| compound | system | functional | remark | result |
|---|---|---|---|---|
| clean Si(001)-(2×1) surface with rebonded SB step edges | reaction Ge2H6(g) → Ge2H5* + H* (dissociative adsorption) at two neighbouring rebonded atoms at a step's foot (bare Si and bare Si), 4.73 nm² supercell | rev-vdW-DF2//r2SCAN+rVV10 | r2SCAN+rVV10 missed its lab check on barriers; other bonds change too; the steps were kept buckled, though a level form with spins is lower in some methods | activation barrier (from the adsorbed state) 0.15 eV |
| hydroxylated α-cristobalite SiO2(101) with 4.9 single silanols per nm² | reaction O-Zr(C5H5)(NMe2)2* + NH3 → O-Zr(C5H5)(NH2)(NMe2)* + HNMe2 (co-reactant's ligand exchange; following O-H* + ZrCp(NMe2)3 → O-Zr(C5H5)(NMe2)2* + HNMe2; the grafted Zr is bonded to one O of the surface), 1.63 nm² supercell | RPBE//r2SCAN+rVV10 | r2SCAN+rVV10 missed its lab check on barriers; a barrierless path may exist; a higher saddle may lie on the way; a lower path may exist; other bonds change too | activation barrier (from an intermediate) 1.58 eV; transition-state energy (relative to the separated reactants) 0.82 eV; reverse barrier (from an intermediate) 0.15 eV; overall barrier (largest rise from any state to a later one, desorption included) 1.58 eV |
| otherwise hydrogen-terminated Ge(110) surface | reaction H2O(g) → OH* + H* (dissociative adsorption) at two bonded surface atoms (bare Ge and bare Ge), 1.36 nm² supercell | HSE06-D3(BJ)//r2SCAN+rVV10 with a CCSD(T) cluster correction | r2SCAN+rVV10 missed its lab check on barriers | activation barrier (from the adsorbed state) 1.22 eV; transition-state energy (relative to the separated reactants) 0.59 eV; reverse barrier 2.00 eV |
| 2×1-reconstructed Si0.5Ge0.5(100) surface, one F per dimer atom | etch step (*Si)2(*SiF)GeF + H(g) → (*Si)2GeHF + *SiF• (H• breaking the Ge-Si dimer bond, from the Ge side), Ge site, starting bonds (Å): F 1.74, Si 2.40, Si 2.41, Si 2.46, cell 1.22 nm² | r2SCAN+rVV10 | this method missed its lab check on barriers; no saddle was found; one random arrangement of the alloy; semilocal DFT tends to lower or remove radicals' barriers | activation barrier (from the start of the path) 0.00 eV |
| amorphous Si3N4 with 4.3 NH2 and 4.3 NH per nm² | reaction N-H* + Ru(EtCp)2 → N-Ru(EtCp)* + EtCpH (Ru(EtCp)2 = bis(ethylcyclopentadienyl)ruthenium) at a full inhibitor layer of HCOOH (bound by HCOOH + NH2* → CHO2* + NH3; 4.3 per nm²), less one molecule per cell,, 1.16 nm² cell | HSE06-D3(BJ)//r2SCAN+rVV10 | not checked against measurements; an unconfirmed saddle; crowded by its periodic images; its edge-sharing tetrahedra may be unusually reactive; one patch of a glass that a learned potential made; the slab has a lower form | activation barrier (from the adsorbed state) 3.10 eV |